Calculated properties

HfTa₂NbN₄ [Cmmm], at 3 GPa by PBE -> longest distance from Nb to its first shell of neighbours 2.234 Å, change in volume -0.951 %
Nb₂O₅ (niobium(V) oxide) [Pmm2], -1% biaxial strain in the (010) plane by PBEsol -> longest distance from Nb to its first shell of neighbours 2.290 Å, strain normal to the (010) plane 0.650 %
TiNbSiGe [Pmm2], -1% biaxial strain in the (001) plane by r2SCAN -> longest distance from Nb to its first shell of neighbours 3.152 Å, strain normal to the (001) plane 0.825 %
TaNbO₅ [Pmn2₁], -1% uniaxial strain along [010] by LDA -> longest distance from Nb to its first shell of neighbours 2.211 Å, mean transverse strain 0.180 %
HfZrNb₂O₈ [Pmm2], +2.25% biaxial strain in the (001) plane by PBE -> longest distance from Nb to its first shell of neighbours 2.066 Å, strain normal to the (001) plane -1.050 %
Ta3NbRu4 [Pmmm], at 1.5 GPa by r2SCAN -> longest distance from Nb to its first shell of neighbours 3.396 Å, change in volume -0.575 %
TaNbAs₂ [Imm2], -1% biaxial strain in the (001) plane by r2SCAN -> longest distance from Nb to its first shell of neighbours 2.615 Å, strain normal to the (001) plane 1.050 %
TaNbO₄ [P2₁/c], +1.2% biaxial strain in the (100) plane by r2SCAN -> longest distance from Nb to its first shell of neighbours 2.104 Å, strain normal to the (100) plane -1.178 %
Sr₂Nb₂O₇ (strontium pyroniobate) [Cmc2₁], -1% biaxial strain in the (100) plane by r2SCAN -> longest distance from Nb to its first shell of neighbours 2.294 Å, strain normal to the (100) plane 0.583 %
TiNbO₄ [Pmma], -0.75% uniaxial strain along [010] by r2SCAN -> longest distance from Nb to its first shell of neighbours 2.075 Å, mean transverse strain 0.314 %
Hf₂Ta₃NbC₆ [Pm], -1% biaxial strain in the (001) plane by r2SCAN -> longest distance from Nb to its first shell of neighbours 2.252 Å, strain normal to the (001) plane 0.602 %
Nb₄CN₃ [Pmm2], at 12 GPa by PBE -> longest distance from Nb to its first shell of neighbours 2.233 Å, change in volume -3.634 %